{"compound": "Zr4O", "space_group": "Pm-3m", "system": "neutral O vacancy, 40-atom cell, O-rich", "method": "MACE-MPA-0 (machine-learned potential)", "defect formation enthalpy ΔHf [eV]": 6.21}